Calculated properties

F on O's site in a stack of amorphous HfO2 between TiN(001) electrodes, 4.5 Å from the electrode's outer plane at interface 1, in the amorphous HfO2, at a site bonded to 3 Hf, 8.6×10¹³ per cm²
functional: LAK
remark: one site in one model
formal charge state of the defect at the electrode's E_F: 1 e
number of electrons the electrode gains from the defect, from Bader analysis: 0.52
QTAIM atomic charge of F: -0.81 e